DFT (LDA) run on Fe5Ni6Ge, (001) slab, ~10 Å thick, indexed on the ordered crystal's axes, outermost Fe replaced by Co finished: net moment = 1.1 μB per atom
DFT (PBEsol) run on Co3AuSn2, (10-10) slab, thickness ≈ 11 Å, indices referred to the ordered cell finished: net moment = 0.4 μB per atom
DFT (LDA) run on Ti2Cu3Al in Cmmm, orthorhombic finished: net moment = 0.1 μB per atom
hybrid DFT (HSE06) run on K2AuCoO4 in Amm2, orthorhombic, (010) facet, d_slab = 11.1 Å finished: net moment = 0.2 μB per atom
DFT (r2SCAN) run on Mn2CoNi in I-4m2 (remark: doubtful: it relaxed to a cell whose proportions differ from the given one's by over 8%) finished: net moment = 2.4 μB per atom
HSEsol run on Sn2MnTe4 in C2/m, monoclinic, (100) facet, d_slab = 13.5 Å finished: net moment = 0.6 μB per atom
LDA (VWN) run on MgCe2Cu2 in P4/mbm, tetragonal finished: net moment = 0.1 μB per atom
hybrid DFT (HSE06) run on Hf4Fe in I4/m, tetragonal, (100) facet, d_slab = 11.5 Å finished: net moment = 0.1 μB per atom
HISS run on TiAuAl, (11-20) film, about 11 Å thick, with Ga for the outermost Al finished: net moment = 0.4 μB per atom
rev-vdW-DF2 run on CoAg in P3m1, trigonal finished: net moment = 0.8 μB per atom
DFT (PBEsol) run on Co2PdNi6 in C2/m, monoclinic, (001) facet, d_slab = 7.1 Å finished: net moment = 0.9 μB per atom
DFT (LDA) run on CrMnFeNi5 in Immm, orthorhombic (remark: doubtful) finished: net moment = 0.6 μB per atom
DFT (r2SCAN) run on Co4Pt5Ni4 in I4/m, tetragonal, (101) facet, d_slab = 10.2 Å finished: net moment = 1.1 μB per atom
AM05 run on Pt2Ni3 in Pm finished: net moment = 0.5 μB per atom
DFT (r2SCAN) run on double perovskite La2NiPtO6 finished: net moment = 0.2 μB per atom
DFT (PBEsol) run on CrRh4, (110) slab, ~13 Å thick ({210} of the parent cubic lattice), outermost Rh replaced by Cu finished: net moment = 0.3 μB per atom
DFT (r2SCAN) run on PtNi2, (010) film, about 11 Å thick, with Co for the outermost Ni finished: net moment = 0.9 μB per atom
DFT (r2SCAN) run on CrFeSb4 in P2/m, monoclinic, (110) facet, d_slab = 11.1 Å finished: net moment = 0.9 μB per atom
DFT (PBEsol) run on UOS in P4/nmm, tetragonal finished: net moment = 0.6 μB per atom
hybrid DFT (HSE06) run on Cs2Rh2NiS4 in Fmmm finished: net moment = 0.2 μB per atom
BEEF-vdW run on Sc5CoAg4 in P4/mmm, tetragonal, (110) facet, d_slab = 6.9 Å (remark: doubtful) finished: net moment = 0.1 μB per atom
DFT (PBEsol) run on Cr3Si4 in I4/mmm, tetragonal, (110) facet, d_slab = 4.3 Å finished: net moment = 0.2 μB per atom
DFT (r2SCAN) run on K2AgVSe4 in Fddd, orthorhombic, (100) facet, d_slab = 5.9 Å finished: net moment = 0.1 μB per atom
DFT (r2SCAN) run on Pt2Ni in I4/mmm, tetragonal, (100) facet, d_slab = 8.1 Å finished: net moment = 0.6 μB per atom